Simulation summary

formula & space group & system & method & result & expt. \\
\hline
alpha-TbB₃O₆ & - & - & r²SCAN & electron mass (along b) 1.4 m_e; electron mass (at 10° from the normal to the ab plane) 2.3 m_e; electron mass (at 10° from a) 5.6 m_e & - \\
CeAuI5 & C2/c & - & r²SCAN+rVV10 & theoretical least direct gap 0.77 eV; theoretical band gap with spin-orbit coupling 0.69 eV & - \\
V₆AuGa & Pm-3 & - & r²SCAN & unscreened plasma energy of free electrons 2.07 eV; lowest plasmon 17.39 eV; sunlight absorbed by an opaque piece 38 %; daylight through a 10 nm film 16 %; mean interband ε2 from 800 to 2500 nm 49 & - \\
AuZn₃ & P6₃/mmc & - & r²SCAN & absorption of a small sphere in water (400 to 700 nm) 8.9 μm²/μm³; absorption of a small sphere in water (700 to 1350 nm) 7.1 μm²/μm³ & - \\
SrSnSe₂F & P4/nmm & 119Sn Mössbauer effect & r²SCAN & isomer shift against CaSnO3 or SnO2 (Sn) 2.54 mm/s; quadrupole splitting (Sn) 1.25 mm/s; field gradient Vzz (Sn) -15.0 ×10²¹ V/m²; field gradient's asymmetry (Sn) 0.00 & - \\
MgMn₂Au₉ & P4/mmm & - & r²SCAN & states at the Fermi level 0.35 per eV per atom & - \\
CaLaCuSn & F-43m & - & r²SCAN & nearest neighbours (Ca–Cu) 3.27 Å; nearest neighbours (Ca–Sn) 3.27 Å; nearest neighbours (La–Cu) 3.27 Å & - \\
MgVO₂ & Fd-3m & - & r²SCAN+U & largest spin moment within a sphere 2.19 μB; best other order less best altermagnet -3.5 meV per magnetic atom & - \\
ZrAt₂Br & Cmcm & - & r²SCAN+rVV10 & nearest neighbours (Zr–Br) 2.70 Å; nearest neighbours (Zr–At) 3.01 Å & - \\
Li₃NpTi₂Se₆ & C2/m & - & HSE & theoretical band gap 0.78 eV & - \\
MnCl₂ & P-3m1 & - & r²SCAN+U+rVV10 & formation energy -1.64 eV per atom & MnCl2 (R-3m): formation enthalpy -112 kcal/mol (298 K) \\
BaPbSe₂ & Pmm2 & - & r²SCAN+rVV10 & field gradient Vzz (Ba) -1.27 ×10²¹ V/m²; field gradient's asymmetry (Ba) 0.26; quadrupole coupling size (Ba) 7.23 MHz; highest NQR line (Ba) 3.66 MHz; field gradient Vzz (Pb) 5.55 ×10²¹ V/m²; field gradient's asymmetry (Pb) 0.36 & - \\
Y₄PdTe₂Se & P2/m & - & r²SCAN+rVV10 & formation energy -1.51 eV per atom & - \\
LaSc₂Ag₂Sn₂ & R-3m & - & r²SCAN & volume 24.0 Å³ per atom & - \\
CaIn₂Bi₂ & P6₃/mmc & - & r²SCAN+rVV10 & elastic constant (C11) 68.2 GPa; elastic constant (C12) 24.8 GPa; elastic constant (C13) 24.5 GPa; elastic constant (C33) 62.2 GPa; elastic constant (C44) 19.2 GPa & - \\
W₃Mo₈ & C2/m & - & r²SCAN & mean Bader charge (W) -0.13 e; mean Bader charge (Mo) 0.05 e & - \\